Relaxed structures from a DFT study of the etch step (*Ge)Si(OH)3 + HF(g) → *GeH + SiF(OH)3(g) (HF breaking the last Si-Ge back bond) on Ge(111), with one H on each top Ge atom

They can include metastable forms, forms that only their symmetry keeps from distorting, and reference structures, such as a clean host or a free molecule. Many lattices were held, and may come from another functional. Learned potentials proposed many of the starting structures, and made any amorphous part.

A slab (1 F, 54 Ge, 21 H, 3 O and 1 Si atoms), relaxed in r2SCAN+rVV10 with the first 27 atoms held:
80
Lattice="11.9997 0 0 -5.9999 10.3921 0 0 0 27.5" pbc="T T F"
H 0 0 6
H 4 0 6
H 8 0 6
H -2 3.464 6
H 2 3.464 6
H 6 3.464 6
H -4 6.928 6
H 0 6.928 6
H 4 6.928 6
Ge 0 0 7.541
Ge 4 0 7.541
Ge 8 0 7.541
Ge -2 3.464 7.541
Ge 2 3.464 7.541
Ge 6 3.464 7.541
Ge -4 6.928 7.541
Ge 0 6.928 7.541
Ge 4 6.928 7.541
Ge 0 2.309 8.358
Ge 4 2.309 8.358
Ge 8 2.309 8.358
Ge -2 5.773 8.358
Ge 2 5.773 8.358
Ge 6 5.773 8.358
Ge -4 9.237 8.358
Ge 0 9.237 8.358
Ge 4 9.237 8.358
Ge -0.002 2.312 10.795
Ge 4.005 2.311 10.79
Ge 7.998 2.31 10.792
Ge -2 5.771 10.796
Ge 1.999 5.775 10.798
Ge 6.002 5.775 10.798
Ge -4 9.233 10.795
Ge 0.002 9.237 10.794
Ge 3.999 9.233 10.799
Ge 2.005 1.155 11.593
Ge 6.001 1.153 11.611
Ge 9.999 1.153 11.606
Ge 0.002 4.619 11.623
Ge 4.002 4.618 11.611
Ge 8.001 4.616 11.619
Ge -1.997 8.08 11.609
Ge 1.999 8.082 11.623
Ge 6.002 8.082 11.629
Ge 2.029 1.153 14.031
Ge 9.98 1.161 14.049
Ge 6.008 1.156 14.054
Ge -0.001 4.622 14.069
Ge 4.018 4.643 14.052
Ge 7.998 4.61 14.065
Ge -1.991 8.075 14.05
Ge 2.012 8.075 14.066
Ge 5.989 8.054 14.08
Ge 0.008 0.008 14.769
Ge 2.017 3.462 14.811
Ge -3.986 6.92 14.846
Ge -1.984 10.381 14.837
Ge -1.997 3.462 14.855
Ge 5.998 3.46 14.858
Ge 0.008 6.93 14.858
Ge 3.991 6.928 14.918
Ge 1.999 10.384 14.858
H 0.019 0.11 16.344
H 8.005 0.006 16.404
H 2.019 3.404 16.371
H 6 3.448 16.404
H 10.003 3.446 16.404
H -3.956 6.916 16.397
H -0.007 6.932 16.404
H -2.003 10.386 16.388
H 2.571 4.98 17.338
Si 3.929 6.777 17.297
H 6.433 9.404 17.276
O 2.646 5.868 17.707
O 5.303 6.067 17.823
H 6.104 6.604 17.798
O 3.659 8.247 17.946
F 6.513 8.767 17.972
H 4.431 8.659 18.35

A slab (1 F, 54 Ge, 21 H, 3 O and 1 Si atoms), relaxed in r2SCAN+rVV10 with the first 27 atoms held:
80
Lattice="11.9997 0 0 -5.9999 10.3921 0 0 0 27.5" pbc="T T F"
H 0 0 6
H 4 0 6
H 8 0 6
H -2 3.464 6
H 2 3.464 6
H 6 3.464 6
H -4 6.928 6
H 0 6.928 6
H 4 6.928 6
Ge 0 0 7.541
Ge 4 0 7.541
Ge 8 0 7.541
Ge -2 3.464 7.541
Ge 2 3.464 7.541
Ge 6 3.464 7.541
Ge -4 6.928 7.541
Ge 0 6.928 7.541
Ge 4 6.928 7.541
Ge 0 2.309 8.358
Ge 4 2.309 8.358
Ge 8 2.309 8.358
Ge -2 5.773 8.358
Ge 2 5.773 8.358
Ge 6 5.773 8.358
Ge -4 9.237 8.358
Ge 0 9.237 8.358
Ge 4 9.237 8.358
Ge -0.001 2.31 10.794
Ge 4 2.314 10.797
Ge 8.001 2.313 10.794
Ge -2.001 5.769 10.796
Ge 2.004 5.766 10.8
Ge 5.999 5.768 10.802
Ge -4.001 9.237 10.792
Ge 0 9.236 10.786
Ge 4.002 9.237 10.794
Ge 2 1.154 11.605
Ge 6.002 1.152 11.597
Ge 10.001 1.154 11.608
Ge 0.001 4.616 11.619
Ge 4.003 4.617 11.646
Ge 8.001 4.618 11.629
Ge -1.997 8.081 11.599
Ge 2 8.08 11.596
Ge 6.003 8.08 11.614
Ge 2.004 1.152 14.046
Ge 6.002 1.151 14.034
Ge -1.997 8.082 14.037
Ge 1.996 8.083 14.031
Ge 10.003 1.156 14.05
Ge 0 4.614 14.062
Ge 4.001 4.616 14.103
Ge 8.007 4.624 14.079
Ge 6.01 8.08 14.06
Ge 6.013 3.446 14.849
Ge 0.003 6.928 14.831
Ge 3.996 6.943 14.826
Ge -5.995 10.391 14.835
Ge -1.992 10.388 14.826
Ge 2.003 10.389 14.823
Ge -1.995 3.458 14.856
Ge 1.994 3.45 14.853
Ge -3.983 6.937 14.854
H 0.012 0.004 16.387
H 4.013 0.001 16.379
H -1.983 3.445 16.406
H 1.966 3.412 16.401
H 6.035 3.356 16.397
H 0.011 6.939 16.381
H -3.931 6.976 16.396
H 3.948 7.003 16.369
H 2.001 10.375 16.375
F 6.179 5.762 17.642
H 4.112 3.712 17.731
O 3.873 4.59 18.037
H 4.045 7.5 18.494
Si 5.023 5.505 18.715
O 4.409 6.927 19.175
O 5.647 4.73 19.989
H 6.31 5.176 20.519

A slab (1 F, 54 Ge, 21 H, 3 O and 1 Si atoms), relaxed in r2SCAN+rVV10 with the first 27 atoms held:
80
Lattice="11.9997 0 0 -5.9999 10.3921 0 0 0 27.5" pbc="T T F"
H 0 0 6
H 4 0 6
H 8 0 6
H -2 3.464 6
H 2 3.464 6
H 6 3.464 6
H -4 6.928 6
H 0 6.928 6
H 4 6.928 6
Ge 0 0 7.541
Ge 4 0 7.541
Ge 8 0 7.541
Ge -2 3.464 7.541
Ge 2 3.464 7.541
Ge 6 3.464 7.541
Ge -4 6.928 7.541
Ge 0 6.928 7.541
Ge 4 6.928 7.541
Ge 0 2.309 8.358
Ge 4 2.309 8.358
Ge 8 2.309 8.358
Ge -2 5.773 8.358
Ge 2 5.773 8.358
Ge 6 5.773 8.358
Ge -4 9.237 8.358
Ge 0 9.237 8.358
Ge 4 9.237 8.358
Ge 0 2.307 10.795
Ge 4 2.304 10.793
Ge 8 2.307 10.797
Ge -2.005 5.77 10.794
Ge 2 5.774 10.794
Ge 6.004 5.774 10.796
Ge -4.001 9.241 10.794
Ge -0.001 9.233 10.792
Ge 4.001 9.238 10.797
Ge 6.001 1.149 11.61
Ge 2.001 1.157 11.621
Ge 10.001 1.153 11.62
Ge 0 4.616 11.604
Ge 4.003 4.613 11.602
Ge 7.999 4.615 11.623
Ge -2.002 8.08 11.605
Ge 2 8.083 11.613
Ge 6.004 8.083 11.615
Ge -0.009 4.619 14.046
Ge 4.012 4.622 14.042
Ge -2.006 8.081 14.045
Ge 2.001 1.145 14.069
Ge 10 1.149 14.065
Ge 6 1.153 14.052
Ge 7.998 4.617 14.071
Ge 2.002 8.079 14.056
Ge 6.006 8.081 14.059
Ge 2.003 3.471 14.817
Ge 10.001 3.459 14.848
Ge -0.005 6.926 14.83
Ge 4.006 6.927 14.841
Ge -1.991 10.385 14.845
Ge 1.998 10.388 14.848
Ge 6 3.457 14.855
Ge -3.995 6.927 14.856
Ge 5.998 10.387 14.86
H 7.991 0 16.398
H 5.991 3.432 16.401
H -1.98 3.464 16.399
H 2.007 3.496 16.382
H -3.966 6.943 16.402
H -0.026 6.91 16.379
H -5.993 10.386 16.408
H -1.985 10.376 16.394
Si 4.015 6.869 17.201
H 2.385 5.263 17.355
O 5.383 6.079 17.601
O 2.642 6.101 17.763
O 3.983 8.319 17.936
H 3.108 8.66 18.175
H 1.57 7.243 18.27
H 5.704 6.16 18.505
F 1.241 8.107 18.503

A slab (1 F, 54 Ge, 21 H, 3 O and 1 Si atoms), relaxed in r2SCAN+rVV10 with the first 27 atoms held:
80
Lattice="11.9997 0 0 -5.9999 10.3921 0 0 0 27.5" pbc="T T F"
H 0 0 6
H 4 0 6
H 8 0 6
H -2 3.464 6
H 2 3.464 6
H 6 3.464 6
H -4 6.928 6
H 0 6.928 6
H 4 6.928 6
Ge 0 0 7.541
Ge 4 0 7.541
Ge 8 0 7.541
Ge -2 3.464 7.541
Ge 2 3.464 7.541
Ge 6 3.464 7.541
Ge -4 6.928 7.541
Ge 0 6.928 7.541
Ge 4 6.928 7.541
Ge 0 2.309 8.358
Ge 4 2.309 8.358
Ge 8 2.309 8.358
Ge -2 5.773 8.358
Ge 2 5.773 8.358
Ge 6 5.773 8.358
Ge -4 9.237 8.358
Ge 0 9.237 8.358
Ge 4 9.237 8.358
Ge 0.001 2.309 10.794
Ge 4.001 2.305 10.793
Ge 8.001 2.306 10.796
Ge -2.003 5.774 10.793
Ge 1.998 5.779 10.795
Ge 6.002 5.777 10.793
Ge -4.001 9.241 10.795
Ge 0.001 9.233 10.797
Ge 3.999 9.236 10.798
Ge 2.002 1.157 11.62
Ge 6.001 1.151 11.615
Ge 10.003 1.153 11.617
Ge 0 4.618 11.605
Ge 4.001 4.617 11.594
Ge 8 4.615 11.61
Ge -2.002 8.083 11.611
Ge 2.001 8.084 11.63
Ge 6.003 8.084 11.616
Ge -0.01 4.624 14.046
Ge 4.001 4.629 14.029
Ge 1.997 1.145 14.066
Ge 6.002 1.14 14.06
Ge 10.001 1.15 14.06
Ge 8.007 4.625 14.054
Ge -2.003 8.084 14.053
Ge 2.005 8.076 14.079
Ge 6 8.081 14.058
Ge 2.001 3.47 14.815
Ge 6.001 3.462 14.811
Ge 10.002 3.458 14.844
Ge -0.008 6.926 14.846
Ge -3.997 6.93 14.851
Ge 4.012 6.92 14.865
Ge -1.999 10.389 14.856
Ge 2.007 10.39 14.86
Ge 5.997 10.387 14.861
H 8.005 0.022 16.407
H -1.99 3.467 16.394
H 2.015 3.497 16.378
H 5.996 3.47 16.373
H -3.989 6.922 16.399
H -0.048 6.895 16.392
H -5.994 10.389 16.407
H -1.993 10.382 16.404
Si 4.024 6.843 17.236
H 5.62 5.247 17.282
H 2.281 5.358 17.436
O 5.295 5.997 17.791
O 2.564 6.223 17.756
O 4.104 8.317 17.899
H 1.562 7.472 18.117
H 3.256 8.738 18.103
F 1.291 8.375 18.254

A slab (1 F, 54 Ge, 21 H, 3 O and 1 Si atoms), relaxed in r2SCAN+rVV10 with the first 27 atoms held:
80
Lattice="11.9997 0 0 -5.9999 10.3921 0 0 0 27.5" pbc="T T F"
H 0 0 6
H 4 0 6
H 8 0 6
H -2 3.464 6
H 2 3.464 6
H 6 3.464 6
H -4 6.928 6
H 0 6.928 6
H 4 6.928 6
Ge 0 0 7.541
Ge 4 0 7.541
Ge 8 0 7.541
Ge -2 3.464 7.541
Ge 2 3.464 7.541
Ge 6 3.464 7.541
Ge -4 6.928 7.541
Ge 0 6.928 7.541
Ge 4 6.928 7.541
Ge 0 2.309 8.358
Ge 4 2.309 8.358
Ge 8 2.309 8.358
Ge -2 5.773 8.358
Ge 2 5.773 8.358
Ge 6 5.773 8.358
Ge -4 9.237 8.358
Ge 0 9.237 8.358
Ge 4 9.237 8.358
Ge 0.003 2.309 10.79
Ge 4.005 2.31 10.799
Ge 7.997 2.308 10.794
Ge -2 5.776 10.793
Ge 2 5.78 10.798
Ge 5.999 5.774 10.792
Ge -3.997 9.24 10.795
Ge 0.002 9.238 10.8
Ge 3.992 9.235 10.795
Ge 2.004 1.157 11.615
Ge 6.003 1.152 11.63
Ge 10.003 1.155 11.599
Ge 0.001 4.617 11.603
Ge 4 4.62 11.614
Ge 8.001 4.619 11.603
Ge -1.998 8.084 11.617
Ge 1.997 8.083 11.638
Ge 6 8.085 11.6
Ge 9.994 1.157 14.035
Ge 0 4.621 14.041
Ge 8.006 4.622 14.043
Ge 5.996 8.075 14.04
Ge 6.008 1.143 14.078
Ge 2.017 1.158 14.061
Ge 3.998 4.628 14.06
Ge -1.994 8.083 14.062
Ge 2 8.082 14.088
Ge 0.001 0.002 14.806
Ge -1.995 3.462 14.828
Ge 1.998 3.469 14.846
Ge 6.008 3.465 14.825
Ge -4 6.929 14.835
Ge 8.018 0.003 14.865
Ge -0.004 6.915 14.857
Ge 4.007 6.93 14.876
Ge -1.994 10.386 14.864
H 8.076 0.045 16.407
H 11.992 0.006 16.368
H 1.995 3.477 16.398
H 6.042 3.471 16.383
H 9.996 3.452 16.378
H -0.049 6.853 16.398
H 7.979 6.916 16.387
H -2.003 10.385 16.41
Si 4.043 6.917 17.259
H 5.228 8.852 17.258
H 5.295 5.043 17.542
O 4.923 8.15 17.843
F 0.659 8.901 17.828
O 4.505 5.48 17.874
O 2.507 7.073 17.865
H 1.37 8.274 17.862
H 2.11 6.248 18.164

A slab (1 F, 54 Ge, 21 H, 3 O and 1 Si atoms), relaxed in r2SCAN+rVV10 with the first 27 atoms held:
80
Lattice="11.9997 0 0 -5.9999 10.3921 0 0 0 27.5" pbc="T T F"
H 0 0 6
H 4 0 6
H 8 0 6
H -2 3.464 6
H 2 3.464 6
H 6 3.464 6
H -4 6.928 6
H 0 6.928 6
H 4 6.928 6
Ge 0 0 7.541
Ge 4 0 7.541
Ge 8 0 7.541
Ge -2 3.464 7.541
Ge 2 3.464 7.541
Ge 6 3.464 7.541
Ge -4 6.928 7.541
Ge 0 6.928 7.541
Ge 4 6.928 7.541
Ge 0 2.309 8.358
Ge 4 2.309 8.358
Ge 8 2.309 8.358
Ge -2 5.773 8.358
Ge 2 5.773 8.358
Ge 6 5.773 8.358
Ge -4 9.237 8.358
Ge 0 9.237 8.358
Ge 4 9.237 8.358
Ge 0 2.31 10.796
Ge 4.004 2.307 10.792
Ge 8.002 2.312 10.797
Ge -2.002 5.773 10.796
Ge 2.001 5.772 10.793
Ge 6.006 5.777 10.796
Ge -3.998 9.24 10.794
Ge 0.002 9.239 10.791
Ge 4.006 9.238 10.795
Ge 2.004 1.157 11.612
Ge 6.005 1.154 11.612
Ge 10.002 1.154 11.617
Ge 0.001 4.619 11.612
Ge 4.006 4.617 11.601
Ge 8.002 4.618 11.626
Ge -1.996 8.085 11.606
Ge 2.004 8.084 11.6
Ge 6.007 8.085 11.62
Ge 4.014 4.623 14.041
Ge -1.999 8.085 14.046
Ge 2.008 8.071 14.04
Ge 2.007 1.15 14.056
Ge 6.002 1.161 14.056
Ge 10.012 1.157 14.061
Ge -0.003 4.625 14.056
Ge 8.002 4.625 14.074
Ge 6.004 8.083 14.065
Ge 2.008 3.469 14.818
Ge 0.002 6.936 14.839
Ge 4.003 6.923 14.847
Ge -1.99 10.389 14.842
Ge 2.007 10.383 14.822
Ge 0.009 0.001 14.854
Ge -1.996 3.465 14.853
Ge 6.005 3.466 14.859
Ge -3.991 6.936 14.857
H 0.02 0.018 16.402
H -1.982 3.46 16.403
H 2.013 3.466 16.378
H 5.989 3.45 16.406
H -3.955 6.949 16.405
H 0.005 6.939 16.388
H -1.987 10.384 16.391
H 2.001 10.37 16.383
Si 3.983 6.85 17.214
H 2.433 5.212 17.359
H 3.15 8.94 17.658
O 2.671 6.057 17.758
O 5.378 6.225 17.756
O 3.909 8.38 17.856
H 6.024 6.846 18.125
H 5.392 8.83 18.412
F 6.311 8.737 18.637
